Simulation summary

amorphous Si3N4 with surface densities of 4.3 NH2 and 4.3 NH per nm², RuO4 adsorbed on a full inhibitor layer of methanesulfonic acid (bound by MeSO3H + NH2* → CH3SO3* + NH3; 3.4 per nm²), simulation cell cross-section 1.16 nm² by r2SCAN+rVV10 (remark: one patch of a glass that a learned potential made; the slab has a lower form) => smallest separation between an Ru atom of the molecule and an O atom of an inhibitor 2.82 Å, vertical distance of the precursor's Ru above the undisturbed layer's highest heavy atom 0.4 Å, q_Bader of the adsorbed molecule -0.05 e